Calculated properties

B2 YAu (space group Pm3̄m) was studied in r2SCAN+rVV10, where its B0 equals 99 GPa.